Calculated properties

Task: estimate the harmonic transition-state theory on RPBE//rev-vdW-DF2 result for the reaction RuF5* → RuF4* + F* on Ru(0001) precovered with 5.9 CH3 per nm² (1.02 nm² cell) (remark: may be too fast, as any rise to the separated fragments isn't counted).
Answer: log10 of the forward rate constant in s⁻¹ (200 °C) 6.6, log10 of the forward rate constant in s⁻¹ (300 °C) 7.7, log10 of the forward rate constant in s⁻¹ (400 °C) 8.5 and log10 of the reaction probability per collision from the gas (300 °C, if the layer doesn't block it) 0.0

Task: estimate the harmonic transition-state theory on optB88-vdW//rev-vdW-DF2 result for the reaction Mo(CH2CHCH2)Cp(CO)2* → Mo(CH2CCH2)Cp(CO)2* + H* on Mo(321) precovered with 6.6 CO per nm² (surface cell area 1.67 nm²) (remark: the same calculation in rev-vdW-DF2 missed its lab check on clean surfaces' barriers; an adsorbate's ring lies on the surface, and has nearly left its metal; the barrier may be far too high, as the path may not begin at the reactant's lowest pose; may be too fast, as any rise to the separated fragments isn't counted).
Answer: log10 of the forward rate constant in s⁻¹ (200 °C) 5.7, log10 of the forward rate constant in s⁻¹ (300 °C) 7.0 and log10 of the forward rate constant in s⁻¹ (400 °C) 7.9

Q: What does harmonic transition-state theory on optB88-vdW//rev-vdW-DF2 give for the reaction Ir(EtCp)(CO)2* → Ir(CO)2* + (EtCp)* on Ir(111) precovered with 5.6 NH per nm² (surface cell area 1.61 nm²) (remark: the same calculation in rev-vdW-DF2 missed its lab check on clean surfaces' barriers; the layer rearranges into a higher form than its reference, and a lower one may exist; an adsorbate's ring lies on the surface, and has nearly left its metal; the layer has a lower arrangement that the search missed; the barrier may be too high, as the path starts above the reactants' lowest state; the search may have missed a lower arrangement of the layer; no saddle, and the path may rise further; may be too fast, as any rise to the separated fragments isn't counted)?
A: The log10 of the forward rate constant in s⁻¹ (200 °C) is 5.7, the log10 of the forward rate constant in s⁻¹ (300 °C) is 7.0 and the log10 of the forward rate constant in s⁻¹ (400 °C) is 8.0.

Q: What does harmonic transition-state theory on optB88-vdW//rev-vdW-DF2 give for the elementary step CH2CCHC* → CHCCHC* + H* on the Al/Cu-terminated θ-CuAl2(101) surface (remark: the same calculation in rev-vdW-DF2 missed its lab check on barriers; the surface itself rearranges)?
A: The log10 of the forward rate constant in s⁻¹ (200 °C) is -2.3, the log10 of the forward rate constant in s⁻¹ (300 °C) is 0.4, the log10 of the forward rate constant in s⁻¹ (400 °C) is 2.2 and the log10 of the backward rate constant in s⁻¹ (300 °C, per site at unit coverages) is 5.0.

Q: What does harmonic transition-state theory on r2SCAN+rVV10//rev-vdW-DF2 give for the reaction Ni(tmeda)Cl* + Al(C2H5)3Cl* → Ni(tmeda)(C2H5)Cl* + Al(C2H5)2Cl* on Al-terminated NiAl(100) (tmeda: tetramethylethylenediamine) (remark: the same calculation in rev-vdW-DF2 missed its lab check on barriers; close to its periodic image, so may depend on the cell's size; a much lower path may exist; only an estimate, as no saddle converged; further bonds break past the saddle)?
A: The log10 of the forward rate constant in s⁻¹ (200 °C, per site at unit coverages) is -18.1, the log10 of the forward rate constant in s⁻¹ (300 °C, per site at unit coverages) is -13.1 and the log10 of the forward rate constant in s⁻¹ (400 °C, per site at unit coverages) is -9.5.

Task: estimate the harmonic transition-state theory on rev-vdW-DF2 result for the reaction SiH3N(CH3)2* → N(CH3)2* + SiH3* on Ni/Si-terminated NiSi(111) precovered with 1.9 (Cp) per nm² (surface cell area 1.54 nm²) (remark: this method missed its lab check on clean surfaces' barriers; an adsorbed state may be short-lived; a lower path, on which other bonds change too, may exist; may be too fast, as any rise to the separated fragments isn't counted).
Answer: log10 of the forward rate constant in s⁻¹ (200 °C) 8.0, log10 of the forward rate constant in s⁻¹ (300 °C) 8.7 and log10 of the forward rate constant in s⁻¹ (400 °C) 9.2

Q: What does harmonic transition-state theory on RPBE//rev-vdW-DF2 give for the reaction RhCl(PF3)* → RhCl* + PF3* on Rh(100) (remark: an earlier saddle may be higher)?
A: The log10 of the forward rate constant in s⁻¹ (200 °C) is 8.9, the log10 of the forward rate constant in s⁻¹ (300 °C) is 9.5, the log10 of the forward rate constant in s⁻¹ (400 °C) is 9.9 and the log10 of the backward rate constant in s⁻¹ (300 °C, per site at unit coverages) is 6.8.

Q: What does harmonic transition-state theory on RPBE//rev-vdW-DF2 give for MoP(PF3)2* dissociation to MoP(PF3)* + PF3* on β-Mo2N(001) (Mo/N termination) (remark: the barrier may be too low, as DFT didn't follow the whole path)?
A: The log10 of the forward rate constant in s⁻¹ (200 °C) is -0.7, the log10 of the forward rate constant in s⁻¹ (300 °C) is 1.7, the log10 of the forward rate constant in s⁻¹ (400 °C) is 3.4 and the log10 of the backward rate constant in s⁻¹ (300 °C, per site at unit coverages) is 4.1.